Formula & System & Theory & Remark & Lower bound on the base-10 logarithm of the uptake rate on Cu(111) relative to SiO$_{2}$ at 150 °C & Lower bound on the base-10 logarithm of the uptake rate on Cu(111) relative to SiO$_{2}$ at 250 °C & Upper limit of log10(R_Cu(111)/R_SiO$_{2}$) for uptake at 150 °C & Upper limit of log10(R_Cu(111)/R_SiO$_{2}$) for uptake at 250 °C \\
\hline
bare Cu(111) versus amorphous SiO2 with 4.1 OH per nm² & initial uptake of dichlorobis(cyclopentadienyl)hafnium after the inhibitor (dimethylamino)trimethylsilane (100 Pa; a full layer wherever it stays), precursor at 10 Pa & transition-state theory on optB88-vdW//r2SCAN+rVV10 (no better than guessing on published processes) & r2SCAN+rVV10 missed its lab check on sticking probabilities; first steps on ideal surfaces, not a film's selectivity; one patch of a glass that a learned potential made; the limits are for a further step that takes 1 s or no time; the reference surface relaxed to a lower form; the slab has a lower form; this approach missed its lab check on selectivity; uptake on Cu(111) may be too high; uptake on SiO2 may be too high & 20.4 & 14.7 & 27.7 & 22.8 \\